Calculated properties

BCHf2NZr in Pm, No. 6, (1,1) superlattice by WC (remark: doubtful: it includes the strain energy of another functional's geometry) → formation energy -1.19 eV/atom
Th2SiGeTe2 in P4/nmm, 2 + 2 superlattice by DFT (r2SCAN) → volume 27.2 Å³/atom
Al3PAs2 in I-4m2 by DFT-PBE → formation energy -0.53 eV/atom
BaTaO3 in Pm-3m by DFT-PBE (remark: doubtful: it includes the strain energy of another functional's geometry) → formation energy -2.99 eV/atom
Al2AsB2N2P in P3m1, No. 156, (3,3) superlattice by DFT-PBEsol → formation energy -0.70 eV/atom
CdCs2F6Pb in R-3m, No. 166, (2,2) superlattice by DFT (LDA) → theoretical band gap 2.97 eV
2H-Se2W by PBE+D3(BJ) → density 9.532 g/cm³, mean distance to the nearest neighbour 2.534 Å, lattice constant a 3.279 Å, lattice constant c 12.79 Å, mean distance from Se to its 3 nearest neighbours 2.534 Å [observed: density = 9.35 g/cm³ (2H), a = 3.28 Å]
S6SeSn4Te in C2, No. 5, (1,1) superlattice by DFT (r2SCAN) → volume 31.0 Å³/atom